First-principles data

We ran HSE06 ΔSCF on the mean line of the regular Ga atoms inside the GaAs in a stack of pseudomorphic AlAs on GaAs(001) (remark: one small model of the interface) and found that its difference of the Ga 2p binding energy from that of gaseous GaCl3 (the solid's counted from the valence band maximum of GaAs, and the gas's from the vacuum level) is -9.66 eV.